- CuNa$_{4}$TeO$_{6}$(11$\bar{1}$) surface [#13]: DFT-r2SCAN surface energy σ 0.74 J/m^2